DFT results

ordered Sr0.5Ca0.5CO3 (Pmc2_1) by HSE06 hybrid DFT -> calculated Eg (direct) 6.37 eV
Cu1 Ga1 Te4 Zn2 (I-42m) by HSE06 hybrid DFT -> calculated Eg (direct) 1.77 eV
F2 O2 Sr2 (C2/m) by HSE06 hybrid DFT -> calculated Eg (direct) 6.10 eV
Li1 N1 Sr1 (P4_2/mmc) by HSE06 hybrid DFT -> calculated Eg (direct) 1.74 eV
Al1 Co1 F5 (Immm) by PBE0 -> calculated Eg (direct) 6.01 eV, density ρ 3.68 g/cc, energy relative to competing phases 35 meV atom⁻¹
ordered BeSnAs1.5P0.5 (C2) by HSE06 hybrid DFT -> calculated Eg (direct) 1.54 eV
Al2 Be1 N4 Si1 (Pc) by HSE06 hybrid DFT -> calculated Eg (direct) 6.52 eV
Ag2 B1 Ga1 S4 (I-4) by HSE06 hybrid DFT -> calculated Eg (direct) 2.95 eV
Al1 O3 Si1 (P-31m) by HSE06 hybrid DFT -> calculated Eg (direct) 7.20 eV
ordered Sr0.5Ca0.5O2 (C2/m) by HSE06 hybrid DFT -> calculated Eg (direct) 4.89 eV
Cd1 Ge2 O5 (P-1) by HSE06 hybrid DFT -> calculated Eg (direct) 3.86 eV
Al1 B1 Cu2 S4 (I-4) by HSE06 hybrid DFT -> calculated Eg (direct) 3.00 eV
Ca1 Cr1 La1 O6 V1 (Pc) by HSE06 hybrid DFT -> calculated Eg (direct) 2.79 eV
sodium cerate (C2/c) by HSE06 hybrid DFT -> calculated Eg (direct) 4.36 eV, calculated electronic band gap Eg with SOC included 4.27 eV
Ag1 Cr1 S4 Ti1 (I2_12_12_1) by HSE06 hybrid DFT -> calculated Eg (direct) 0.68 eV, calculated electronic band gap Eg with SOC included 0.67 eV
Li2Mo3S4 (P1) by HSE06 hybrid DFT -> calculated Eg (direct) 2.28 eV
barium chloroiodide (Pnma) by HSE06 hybrid DFT -> calculated Eg (direct) 5.45 eV, calculated electronic band gap Eg with SOC included 5.18 eV
Ba1 Mn1 Pb1 S4 (Fdd2) by HSE06 hybrid DFT -> calculated Eg (direct) 1.97 eV
Cr1 Cu1 O3 S1 Sr2 (P4/nmm) by HSEsol -> calculated Eg (direct) 2.96 eV, density ρ 5.44 g/cc, energy relative to competing phases -1 meV atom⁻¹
H5 Na1 O6 P2 (Cc) by HSE06 hybrid DFT -> calculated Eg (direct) 8.10 eV
baryte (barium sulfate) by HSE06 hybrid DFT -> calculated Eg (direct) 8.17 eV
Ba2 H3 I1 (P-3m1) by HSE06 hybrid DFT -> calculated Eg (direct) 3.55 eV
Cl3 Rb1 Sr1 (R-3) by HSE06 hybrid DFT -> calculated Eg (direct) 6.60 eV
K2Cu(C2O4)2·4H2O (P2_1/c) by HSE06 hybrid DFT -> calculated Eg (direct) 4.57 eV